Simulation summary

Sc2GaAl2N5 [R3m], Cd substituting for Al (site 2 of 2), 1 in 8 / optB86b-vdW (remark: doubtful: the moment doesn't fit the electron count, so bands are partly filled on this k-mesh) / net spin moment of the cell 0.570 μB / largest spin moment on one atom 0.049 μB
ZrVSe4 [P2/m], As substituting for Se (next to 1 V and 2 Zr), 12.5% As / HSE06+D3(BJ) / net spin moment of the cell 1.984 μB / largest spin moment on one atom 1.750 μB
Pb5SnS3Se3 [P3m1, No. 156], Sb(S) defect (site 1 of 3), substituted fraction x = 1/9 / DFT (PBEsol) (remark: doubtful) / net spin moment of the cell 0.445 μB / largest spin moment on one atom 0.082 μB
monoclinic hafnium oxide, Y(Hf) defect, dopant: Y, 12.5% / DFT (r2SCAN) / net spin moment of the cell 1 μB / largest spin moment on one atom 0.144 μB
Al7P3AsSb3 [R3m, No. 160], S(P) defect (site 2 of 3), substituted fraction x = 1/9 / r2SCAN+D3(BJ) (remark: doubtful) / net spin moment of the cell 0.231 μB / largest spin moment on one atom 0.011 μB
Cs2GeI4 [I4/mmm], neutral I vacancy (next to 2 Ge), 35-atom cell / hybrid DFT (HSE06) (remark: doubtful) / net spin moment of the cell 1 μB
ilmenite nickel titanate, Mo(Ti) defect, substituted fraction x = 1/8 / PBEsol+U (remark: not the ground state; doubtful) / net spin moment of the cell 14 μB / largest spin moment on one atom 1.747 μB
corundum-type vanadium sesquioxide [R-3c, No. 167], P(O) defect, substituted fraction x = 1/24 / hybrid DFT (HSE06) / net spin moment of the cell 31 μB / largest spin moment on one atom 1.664 μB